Computed values

[r2SCAN meta-GGA] B2Al4P3As3 in P3m1: harmonic mean of the directional hole effective masses = 0.354 mₑ
[HSE06 hybrid DFT] monoclinic GeSeSn2Te2 in #5 (remark: doubtful): harmonic mean of the directional hole effective masses = 0.098 mₑ
[r2SCAN meta-GGA] tetragonal Cd3Mg3O8Zn2 in #99: harmonic mean of the directional hole effective masses = 0.716 mₑ
[r2SCAN meta-GGA] monoclinic hafnium germanate (HfGeO4) in #12: harmonic mean of the directional hole effective masses = 2.322 mₑ
[DFT-LDA] monoclinic AlCGa3O4 in #9: harmonic mean of the directional hole effective masses = 0.997 mₑ
[AK13] rhombohedral At2KRbSe6 in #146 (remark: doubtful): harmonic mean of the directional hole effective masses = 0.925 mₑ
[DFT (PBEsol)] rhombohedral Al3InO8Zn2 in #166: harmonic mean of the directional hole effective masses = 1.767 mₑ, G_Hill = 90.69 GPa, Young's modulus (Voigt–Reuss–Hill average) = 233.1 GPa, ω_max(Γ) of the simulation cell = 689.8 cm^-1, formation energy referenced to the Fd-3m phases of ZnAl2O4 and ZnIn2O4 = 47.08 meV per atom, Poisson's ratio (Hill) = 0.285
[optB88-vdW] monoclinic In2SSe2 in #9: harmonic mean of the directional hole effective masses = 0.475 mₑ
[BEEF-vdW] Cu2ThBr6 in P-31m (remark: doubtful): harmonic mean of the directional hole effective masses = 2.675 mₑ
[optB88-vdW] orthorhombic GaIn4P5 in #44: harmonic mean of the directional hole effective masses = 0.141 mₑ
[BEEF-vdW] K2MoOF5 in I4mm (remark: doubtful): harmonic mean of the directional hole effective masses = 8.778 mₑ
[MS1] tetragonal AlNaSnTe4 in #82: harmonic mean of the directional hole effective masses = 1.187 mₑ
[DFT (PBEsol)] tetragonal AgNO4Zn in #82: harmonic mean of the directional hole effective masses = 2.789 mₑ
[r2SCAN meta-GGA] rhombohedral AuClIRb in #160: harmonic mean of the directional hole effective masses = 1.735 mₑ
[optB86b-vdW] Mo3WN8 in P-6m2: harmonic mean of the directional hole effective masses = 0.441 mₑ, formation energy referenced to the P-6m2 phases of MoN2 and WN2 = -0.447 meV per atom
[r2SCAN meta-GGA] rhombohedral SSe2TeZn4 in #160: harmonic mean of the directional hole effective masses = 0.306 mₑ
[TPSS] hexagonal HgInSe in #187 (remark: doubtful: the gap is so narrow that the bands may be inverted): harmonic mean of the directional hole effective masses = 0.285 mₑ
[r²SCAN+D4] rhombohedral AlBBa2MgO6 in #160: harmonic mean of the directional hole effective masses = 1.295 mₑ, ω_max(Γ) of the simulation cell = 1163 cm^-1
[r2SCAN meta-GGA] tetragonal CaN2SrZn in #107 (remark: doubtful): harmonic mean of the directional hole effective masses = 0.795 mₑ
[r2SCAN meta-GGA] trigonal CHf2N4 in #164: harmonic mean of the directional hole effective masses = 1.333 mₑ
[DFT-LDA] tetragonal Al2AsInP2 in #119: harmonic mean of the directional hole effective masses = 0.231 mₑ
[TPSS] Ti2Pt2GeSi in P-4m2: harmonic mean of the directional hole effective masses = 0.704 mₑ
[HSE06 hybrid DFT] monoclinic S3Se5Sn4 in #8 (remark: doubtful): harmonic mean of the directional hole effective masses = 0.706 mₑ
[DFT-LDA] monoclinic CdCl6V2 in #12 (remark: not the ground state; doubtful): harmonic mean of the directional hole effective masses = 4.862 mₑ
[DFT (PBEsol)] monoclinic As3Be2PSi2 in #5: harmonic mean of the directional hole effective masses = 0.256 mₑ, G_Hill = 61.41 GPa, Young's modulus (Voigt–Reuss–Hill average) = 148.8 GPa, ω_max(Γ) of the simulation cell = 575.4 cm^-1, formation energy referenced to the I-42d phases of BeSiP2 and BeSiAs2 = 3.423 meV per atom, Poisson's ratio (Hill) = 0.212
[r2SCAN meta-GGA] cubic CsORb in #216: harmonic mean of the directional hole effective masses = 2.681 mₑ, 50th-percentile optical transition energy = 6.559 eV
[TASK] cubic CsKRbSb in #216 (remark: doubtful): harmonic mean of the directional hole effective masses = 1.175 mₑ
[rVV10] monoclinic FHgO2Sb in #11: harmonic mean of the directional hole effective masses = 1.149 mₑ, G_Hill = 14.84 GPa, Young's modulus (Voigt–Reuss–Hill average) = 40.21 GPa, Poisson's ratio (Hill) = 0.354
[r2SCAN meta-GGA] CsRbCdMg2O4 in Cm (remark: doubtful): harmonic mean of the directional hole effective masses = 2.276 mₑ
[DFT (PBEsol)] orthorhombic CdMgS4Zn2 in #38: harmonic mean of the directional hole effective masses = 0.507 mₑ, G_Hill = 15.11 GPa, Young's modulus (Voigt–Reuss–Hill average) = 41.93 GPa, Poisson's ratio (Hill) = 0.387, polycrystalline longitudinal sound velocity = 4.738 km s⁻¹
[r²SCAN+rVV10] monoclinic Hf4O9Sn in #5: harmonic mean of the directional hole effective masses = 2.230 mₑ
[rVV10] orthorhombic AuS3Sb in #36 (remark: doubtful: the gap is so narrow that the bands may be inverted): harmonic mean of the directional hole effective masses = 1.545 mₑ